compound; space group; theory; remark; total magnetic moment per atom [μ_B/atom]
Hf1 S6 Tb3; #11; r2SCAN+rVV10; "4f moments left out; the magnetic order is undecided"; 0.04
Cs6Ni3Sb2P4; Cmcm; DFT-r2SCAN; -; 0.00
BaCaIn4As2P2; P-3m1; r2SCAN+rVV10; -; 0.00
Ge2 Mg3; #167; DFT-r2SCAN; -; 0.00